Simulation summary

- Sc2Ru [P4/mmm, No. 123]: r²SCAN (remark: doubtful) volume 19.6 Å³ per atom
- IrRhGe2 [P21/c, No. 14], 2 + 2 superlattice: HISS density of states within about 0.4 eV of the Fermi level 0.363 states/eV per atom
- Ti3S [Cmcm]: r²SCAN calculated band gap 0.00 eV; vs experiment: Ti3S (phase not stated): band gap 0 eV (metallic, no gap)
- CsKCAs2 [Cm, No. 8], 1 + 1 superlattice: PBEsol electron effective mass 0.88 electron masses
- Ti2CoRhCu2 [C2/m], 2 + 2 superlattice: r²SCAN density 8.140 g/cm³, mean distance to the nearest neighbour 2.500 Å, lattice constant a 12.68 Å, lattice constant b 3.128 Å, lattice constant c 7.913 Å, β of the conventional cell 90.04 °
- Pd2Pt2NiCu3 [P4/mmm, No. 123], 2 + 2 superlattice: EAM (force field) shear modulus (Hill average) 49.13 GPa, Young's modulus (Hill average) 134.4 GPa, elastic constant C11 214.7 GPa, elastic constant C12 147.9 GPa, elastic constant C13 152.9 GPa, elastic constant C33 188.2 GPa
- RbBrCl2 [R-3m, No. 166]: PBEsol+D3 formation energy -1.33 eV per atom; vs experiment: RbBrCl2 (phase not stated): formation enthalpy -116.2 kcal/mol (298 K)
- AuIn [Pnma, No. 62]: MACE-MPA-0 (machine-learned potential) formation energy -0.22 eV per atom; vs experiment: AuIn (phase not stated): formation enthalpy -10.8 kcal/mol (298.15 K)
- CuAgAl2O4 [R-3m, No. 166], 1 + 1 superlattice: PBEsol formation energy -2.07 eV per atom
- Ti2Cu3Ag3 [Pmm2, No. 25], 1 + 1 superlattice: PBEsol formation energy 0.02 eV per atom
- SrCaPb [Pnma]: LDA calculated band gap 0.29 eV
- BaSrGaNbO6 [F-43m, No. 216], 1 + 1 superlattice: r²SCAN (remark: doubtful) electron effective mass 1.40 electron masses